DFT results

rev-vdW-DF2 run on AlI* on Al/Ir-terminated IrAl(110) precovered with 7.8 Cl*/nm², A = 1.02 nm² (remark: the layer rearranges into a higher form than its reference, and a lower one may exist) finished: smallest bond length between Al of the adsorbate and Ir of the surface = 2.47 angstrom, d(Al–I) in the adsorbate = 2.53 angstrom